Nb diffusion along the Σ11 [1-10] symmetric tilt boundary with a (113) boundary plane in fcc Rh; r²SCAN (remark: this method missed its lab check); diffusion barrier of the Nb_RhV_Rh pair along [1-10] 0.96 eV; diffusion barrier of the Nb_RhV_Rh pair along [33-2] 1.91 eV